First-principles data

- low-density amorphous InGaZnO$_4$ (5.53 g/cm³), O atom (bonded to 2 In, 1 Ga and 1 Zn; 3.87 Å from the defect) at interstitial H (charge -1; as H on metal; nearest metals In at 1.9 Å, In at 2.0 Å, In at 3.6 Å, In at 3.7 Å and In at 3.7 Å): r²SCAN (remark: not checked against measurements; a learned potential made the glass; usually not the lowest form at this charge; without the cell's charged background, about 0.2 eV higher per unit of positive charge; with the core hole its sign may differ) initial-state oxygen 1s core-electron binding energy minus its mean value in the film without defects -0.87 eV, initial-state O 1s core-level binding energy shift relative to the same atom in the defect-free structure -0.14 eV